DFT results

Calculations on Y2Mn3Al9 (Cmcm) with DFT (r2SCAN) yield an Y 4d partial density of states at the Fermi level per eV per Y atom of 0.29, a Mn 3d partial density of states at the Fermi level per eV per Mn atom of 0.75 and an Al 3p partial density of states at the Fermi level per eV per Al atom of 0.13.

Calculations on LaNiRhIn (Pmma) with DFT (r2SCAN) yield a La 5d partial density of states at the Fermi level per eV per La atom of 0.50, a La 4f partial density of states at the Fermi level per eV per La atom of 0.079, a Ni 3d partial density of states at the Fermi level per eV per Ni atom of 0.57, a Rh 4d partial density of states at the Fermi level per eV per Rh atom of 0.70, an In 5s partial density of states at the Fermi level per eV per In atom of 0.065 and an In 5p partial density of states at the Fermi level per eV per In atom of 0.45.

With DFT (r2SCAN), we obtain for Sc2WAl3 (P63/mmc) a Sc 3d partial density of states at the Fermi level per eV per Sc atom of 0.64, a W 5d partial density of states at the Fermi level per eV per W atom of 0.71 and an Al 3p partial density of states at the Fermi level per eV per Al atom of 0.22.

Calculations on MgPtZn2 (Pnma) with DFT (r2SCAN) yield a Pt 5d partial density of states at the Fermi level per eV per Pt atom of 0.14 and a Zn 3d partial density of states at the Fermi level per eV per Zn atom of 0.008.

Calculations on Hf6ZrAl (Amm2) with DFT (r2SCAN) yield a Hf 5d partial density of states at the Fermi level per eV per Hf atom of 0.87, a Zr 4d partial density of states at the Fermi level per eV per Zr atom of 0.84 and an Al 3p partial density of states at the Fermi level per eV per Al atom of 0.28.

With DFT (r2SCAN), we obtain for Cu2InSnS4 (I-42m) a Cu 3d partial density of states at the Fermi level per eV per Cu atom of 0.17, an In 5s partial density of states at the Fermi level per eV per In atom of 0.020, an In 5p partial density of states at the Fermi level per eV per In atom of 0.084, a Sn 5s partial density of states at the Fermi level per eV per Sn atom of 0.70, a Sn 5p partial density of states at the Fermi level per eV per Sn atom of 0.037 and a S 3p partial density of states at the Fermi level per eV per S atom of 0.41.

Calculations on MgFeW2N4 (P21/m) with DFT (r2SCAN) yield a Fe 3d partial density of states at the Fermi level per eV per Fe atom of 0.39, a W 5d partial density of states at the Fermi level per eV per W atom of 0.071 and a N 2p partial density of states at the Fermi level per eV per N atom of 0.028.

Calculations on MnRhPt14 (Amm2) with DFT (r2SCAN) yield a Mn 3d partial density of states at the Fermi level per eV per Mn atom of 0.26, a Rh 4d partial density of states at the Fermi level per eV per Rh atom of 1.86 and a Pt 5d partial density of states at the Fermi level per eV per Pt atom of 1.49.

With DFT (r2SCAN), we obtain for Cr2Rh5Ge (Pbam) a Cr 3d partial density of states at the Fermi level per eV per Cr atom of 0.82, a Rh 4d partial density of states at the Fermi level per eV per Rh atom of 0.88, a Ge 4s partial density of states at the Fermi level per eV per Ge atom of 0.038 and a Ge 4p partial density of states at the Fermi level per eV per Ge atom of 0.12.

Calculations on EuBrCl2 (Pm) with r²SCAN+rVV10 yield a Eu 5d partial density of states at the Fermi level per eV per Eu atom of 0.039, a Eu 4f partial density of states at the Fermi level per eV per Eu atom of 1.20, a Br 4p partial density of states at the Fermi level per eV per Br atom of 0.56 and a Cl 3p partial density of states at the Fermi level per eV per Cl atom of 0.26.

With DFT (r2SCAN), we obtain for NiGaGe (F-43m) a Ni 3d partial density of states at the Fermi level per eV per Ni atom of 0.29, a Ga 4s partial density of states at the Fermi level per eV per Ga atom of 0.056, a Ga 4p partial density of states at the Fermi level per eV per Ga atom of 0.20, a Ge 4s partial density of states at the Fermi level per eV per Ge atom of 0.070 and a Ge 4p partial density of states at the Fermi level per eV per Ge atom of 0.32.

With DFT (r2SCAN), we obtain for MoMnIrGe (F-43m) a Mo 4d partial density of states at the Fermi level per eV per Mo atom of 0.69, a Mn 3d partial density of states at the Fermi level per eV per Mn atom of 0.12, an Ir 5d partial density of states at the Fermi level per eV per Ir atom of 0.30, a Ge 4s partial density of states at the Fermi level per eV per Ge atom of 0.018 and a Ge 4p partial density of states at the Fermi level per eV per Ge atom of 0.091.